[DFT-LDA] CrFeTe2 [Imm2], (010) facet, film thickness 17.1 Å: DOS near E_F (about ±0.2 eV) = 1.001 states/eV per atom, spin polarization near E_F = -26.47 %, maximum site-projected spin moment = 3.581 Bohr magnetons
[PET-OMAD-S (machine-learned potential)] RhCo3Si4 [R3], Ag_Rh defect, +1.6% biaxial strain in the (0001) plane (cubic {111}), 1 in 4 substituted: substitution energy = 2.99 eV
[DFT-LDA] ordered PtGe0.5Si0.5 [Pmma], (100) facet, film thickness 9.8 Å: DOS near E_F (about ±0.2 eV) = 0.192 states/eV per atom
[PET-OMat-S+D3(BJ) (machine-learned potential)] YSc3InN5 [I4mm] (remark: without LO-TO splitting): maximum zone-center phonon frequency (no LO-TO splitting) = 632 cm⁻¹